First-principles data

ωB97X-D3(BJ) run on gas-phase reaction WCl6 + HI → WCl5I + HCl finished: Δ‡S at 298 K and 1 bar (singlet PES, referenced to separated reactants) = -123.9 J/(mol K), ΔZPE‡ (singlet, relative to separated reactants) = 0.1 kJ mol⁻¹
ωB97X-D3(BJ) run on gas-phase reaction Hf(CH3O)(MeCp)2(CH3) + Si(OH)(NH2)3 → Hf(OSi(NH2)3)(MeCp)2(CH3) + CH3OH, second reactant: a molecular model of a silanol on nitride; surface modeled: silicon nitride finished: Δ‡S at 298 K and 1 bar (singlet PES, referenced to separated reactants) = -212.7 J/(mol K), ΔZPE‡ (singlet, relative to separated reactants) = -1.5 kJ mol⁻¹
ωB97X-D3(BJ) run on gas-phase reaction MoF6 + CH3OH → Mo(CH3O)F5 + HF finished: Δ‡S at 298 K and 1 bar (singlet PES, referenced to separated reactants) = -164.1 J/(mol K), ΔZPE‡ (singlet, relative to separated reactants) = 0.6 kJ mol⁻¹
ωB97X-D3(BJ) run on gas-phase silylation reaction SiHCl3 + Si2Cl6 → SiHCl2SiCl3 + SiCl4 finished: Δ‡S at 298 K and 1 bar (singlet PES, referenced to separated reactants) = -185.0 J/(mol K), ΔZPE‡ (singlet, relative to separated reactants) = 0.8 kJ mol⁻¹
ωB97X-D3(BJ) run on gas-phase reaction Si(CH3)3(OCH3) + cyclo[OSiH2OSiH2OSiH2OSiH2] → Si(CH3)3(OSiH2OSiH2OSiH2OSiH2OCH3), second reactant: a molecular model of a siloxane ring of four Si; surface modeled: silica finished: Δ‡S at 298 K and 1 bar (singlet PES, referenced to separated reactants) = -229.5 J/(mol K), ΔZPE‡ (singlet, relative to separated reactants) = 11.8 kJ mol⁻¹
ωB97X-D3(BJ) run on gas-phase oxidative addition IrCp(CO) + H2O → IrHCp(OH)(CO) finished: ΔS‡ for the triplet channel referenced to the isolated reactants (T = 298 K, p = 1 bar) = -131.9 J/(mol K), zero-point correction to the triplet barrier height measured from the separated reactants = -7.1 kJ mol⁻¹
ωB97X-D3(BJ) run on the gas-phase reaction MoO2Br2 + SiH(OSiH3)3 → MoO2(Si(OSiH3)3)Br + HBr, second reactant: a molecular model of a hydride; surface modeled: silica (remark: another of the model's groups binds in the highest saddle, which may lie too low) finished: Δ‡S at 298 K and 1 bar (singlet PES, referenced to separated reactants) = -200.7 J/(mol K), ΔZPE‡ (singlet, relative to separated reactants) = -4.0 kJ mol⁻¹
ωB97X-D3(BJ) run on gas-phase reaction HfCpCl3 + SiH3OH → Hf(OSiH3)Cl3 + CpH, second reactant: a molecular model of a lone silanol, in its smallest model; surface modeled: silica finished: Δ‡S at 298 K and 1 bar (singlet PES, referenced to separated reactants) = -177.7 J/(mol K), ΔZPE‡ (singlet, relative to separated reactants) = -10.1 kJ mol⁻¹
ωB97X-D3(BJ) run on gas-phase reaction H2O + cyclo[CH2SiH2CH2SiH2] → CH3SiH2CH2SiH2OH, second reactant: a molecular model of a carbosilane ring of two Si; surface modeled: a low-k organosilicate finished: Δ‡S at 298 K and 1 bar (singlet PES, referenced to separated reactants) = -143.5 J/(mol K), ΔZPE‡ (singlet, relative to separated reactants) = 1.3 kJ mol⁻¹
ωB97X-D3(BJ) run on the gas-phase reaction C6H5NH2 + Si(CH3)(OSiH3)3 → CH4 + Si(OSiH3)3(NHC6H5), second reactant: a molecular model of a methyl; surface modeled: a low-k organosilicate finished: Δ‡S at 298 K and 1 bar (singlet PES, referenced to separated reactants) = -208.1 J/(mol K), ΔZPE‡ (singlet, relative to separated reactants) = -5.3 kJ mol⁻¹
ωB97X-D3(BJ) run on gas-phase reaction SiCl3(CH2CH2CH3) + SiH3NHSiH3 → SiCl2(N(SiH3)2)(CH2CH2CH3) + HCl, second reactant: a molecular model of an imide bridge; surface modeled: silicon nitride finished: Δ‡S at 298 K and 1 bar (singlet PES, referenced to separated reactants) = -212.4 J/(mol K), ΔZPE‡ (singlet, relative to separated reactants) = 5.3 kJ mol⁻¹
ωB97X-D3(BJ) run on the gas-phase silylation NbCl5 + SiH2Cl2 → Nb(SiHCl2)Cl4 + HCl finished: Δ‡S at 298 K and 1 bar (singlet PES, referenced to separated reactants) = -170.1 J/(mol K), ΔZPE‡ (singlet, relative to separated reactants) = -4.1 kJ mol⁻¹
ωB97X-D3(BJ) run on Hf(N(CH3)2)3(SiH3) + HN(CH3)2 product channel of the gas-phase Hf(N(CH3)2)4 + SiH4 reaction finished: Δ‡S at 298 K and 1 bar (singlet PES, referenced to separated reactants) = -142.8 J/(mol K), ΔZPE‡ (singlet, relative to separated reactants) = 2.0 kJ mol⁻¹
ωB97X-D3(BJ) run on gas-phase oxidative addition of SiH2Cl2 to RhCl(CO) to form Rh(SiH2Cl)Cl2(CO) finished: ΔS‡ for the triplet channel referenced to the isolated reactants (T = 298 K, p = 1 bar) = -142.2 J/(mol K), zero-point correction to the triplet barrier height measured from the separated reactants = -1.0 kJ mol⁻¹
ωB97X-D3(BJ) run on the gas-phase ligand exchange ReF6 + Al(CH3)3 → Re(CH3)F5 + Al(CH3)2F finished: activation entropy ΔS‡ at 298 K and 1 bar for the doublet pathway from isolated reactants = -176.3 J/(mol K), change in zero-point energy on going from the free reactants to the doublet transition state = 9.8 kJ mol⁻¹
ωB97X-D3(BJ) run on gas-phase reaction Ru(C2H5)Cp(CO)2 + C6H5OH → Ru(OC6H5)(C2H5)(CO)2 + CpH, second reactant: a molecular model of a phenolic hydroxyl; surface modeled: an oxidised carbon mask, or a resist finished: Δ‡S at 298 K and 1 bar (singlet PES, referenced to separated reactants) = -185.5 J/(mol K), ΔZPE‡ (singlet, relative to separated reactants) = -11.1 kJ mol⁻¹
ωB97X-D3(BJ) run on gas-phase reaction HfCl4 + Si(OSiH3)3 → HfCl3 + SiCl(OSiH3)3, second reactant: a molecular model of an E′ centre, which is a threefold Si with an unpaired electron; surface modeled: silica (remark: another of the model's groups binds in the highest saddle, which may lie too low) finished: activation entropy ΔS‡ at 298 K and 1 bar for the doublet pathway from isolated reactants = -217.9 J/(mol K), change in zero-point energy on going from the free reactants to the doublet transition state = 6.8 kJ mol⁻¹
ωB97X-D3(BJ) run on gas-phase oxidative addition Ru(C2H5)Cp(CO) + NH3 → RuH(C2H5)(NH2)Cp(CO) finished: Δ‡S at 298 K and 1 bar (singlet PES, referenced to separated reactants) = -149.7 J/(mol K), ΔZPE‡ (singlet, relative to separated reactants) = 1.5 kJ mol⁻¹
ωB97X-D3(BJ) run on formation of ScBr2 and SiH3Br from ScBr3 and SiH3 via gas-phase abstraction finished: activation entropy ΔS‡ at 298 K and 1 bar for the doublet pathway from isolated reactants = -149.3 J/(mol K), change in zero-point energy on going from the free reactants to the doublet transition state = 7.0 kJ mol⁻¹
ωB97X-D3(BJ) run on gas-phase oxidative addition Rh(MeCp) + H2O → RhH(MeCp)(OH) finished: ΔS‡ for the triplet channel referenced to the isolated reactants (T = 298 K, p = 1 bar) = -139.3 J/(mol K), zero-point correction to the triplet barrier height measured from the separated reactants = -4.9 kJ mol⁻¹
ωB97X-D3(BJ) run on gas-phase reaction SiCl(CH3)3 + N2H4 → SiCl(CH3)2(NHNH2) + CH4 finished: Δ‡S at 298 K and 1 bar (singlet PES, referenced to separated reactants) = -169.1 J/(mol K), ΔZPE‡ (singlet, relative to separated reactants) = -4.7 kJ mol⁻¹
ωB97X-D3(BJ) run on gas-phase ligand exchange SiCl4 + SiH2Cl2 → SiHCl3 + SiHCl3 finished: Δ‡S at 298 K and 1 bar (singlet PES, referenced to separated reactants) = -164.6 J/(mol K), ΔZPE‡ (singlet, relative to separated reactants) = 5.1 kJ mol⁻¹
ωB97X-D3(BJ) run on gas-phase silylation reaction TiBr4 + SiHCl3 → Ti(SiCl3)Br3 + HBr finished: Δ‡S at 298 K and 1 bar (singlet PES, referenced to separated reactants) = -144.7 J/(mol K), ΔZPE‡ (singlet, relative to separated reactants) = -7.4 kJ mol⁻¹
ωB97X-D3(BJ) run on gas-phase silylation reaction HfF4 + Si2H6 → Hf(SiH3)F3 + SiH3F finished: Δ‡S at 298 K and 1 bar (singlet PES, referenced to separated reactants) = -152.6 J/(mol K), ΔZPE‡ (singlet, relative to separated reactants) = 6.1 kJ mol⁻¹
ωB97X-D3(BJ) run on gas-phase protolysis Ru(EtCp)(dmpd) + N2H4 → Ru(NH2NH)(EtCp) + Hdmpd, Hdmpd: 2,4-dimethyl-1,3-pentadiene, dmpd: 2,4-dimethylpentadienyl finished: Δ‡S at 298 K and 1 bar (singlet PES, referenced to separated reactants) = -176.9 J/(mol K), ΔZPE‡ (singlet, relative to separated reactants) = -7.9 kJ mol⁻¹
ωB97X-D3(BJ) run on gas-phase reaction MoCl5 + H2O2 → Mo(OOH)Cl4 + HCl finished: activation entropy ΔS‡ at 298 K and 1 bar for the doublet pathway from isolated reactants = -169.7 J/(mol K), change in zero-point energy on going from the free reactants to the doublet transition state = -9.3 kJ mol⁻¹
ωB97X-D3(BJ) run on gas-phase reaction Si(OCH3)3(CH2CH2CH3) + Si(CH3)(OSiH3)3 → Si(CH3)(OCH3)2(CH2CH2CH3) + Si(OCH3)(OSiH3)3, second reactant: a molecular model of a methyl; surface modeled: a low-k organosilicate finished: Δ‡S at 298 K and 1 bar (singlet PES, referenced to separated reactants) = -268.0 J/(mol K), ΔZPE‡ (singlet, relative to separated reactants) = 11.8 kJ mol⁻¹
ωB97X-D3(BJ) run on gas-phase silylation reaction Si(CH3)4 + Si2H6 → CH3Si(CH3)2SiH3 + SiH3CH3 finished: Δ‡S at 298 K and 1 bar (singlet PES, referenced to separated reactants) = -173.2 J/(mol K), ΔZPE‡ (singlet, relative to separated reactants) = 10.4 kJ mol⁻¹
ωB97X-D3(BJ) run on gas-phase protolysis MoH2Cp2 + N2H4 → MoH2(NH2NH)Cp + CpH finished: Δ‡S at 298 K and 1 bar (singlet PES, referenced to separated reactants) = -164.3 J/(mol K), ΔZPE‡ (singlet, relative to separated reactants) = -9.4 kJ mol⁻¹
ωB97X-D3(BJ) run on homogeneous gas reaction RuO4 + CH3OH → RuO3(CH3O)(OH) (addition route) finished: Δ‡S at 298 K and 1 bar (singlet PES, referenced to separated reactants) = -148.5 J/(mol K), ΔZPE‡ (singlet, relative to separated reactants) = -4.6 kJ mol⁻¹
ωB97X-D3(BJ) run on gas-phase insertion Pt(MeCp)(CH3)3 + SiCl2 → Pt(SiCl2CH3)(MeCp)(CH3)2 finished: Δ‡S at 298 K and 1 bar (singlet PES, referenced to separated reactants) = -198.9 J/(mol K), ΔZPE‡ (singlet, relative to separated reactants) = 2.0 kJ mol⁻¹
ωB97X-D3(BJ) run on the gas-phase abstraction Al(CH3)2Cl + H → Al(CH3)2 + HCl finished: activation entropy ΔS‡ at 298 K and 1 bar for the doublet pathway from isolated reactants = -90.3 J/(mol K), change in zero-point energy on going from the free reactants to the doublet transition state = 12.3 kJ mol⁻¹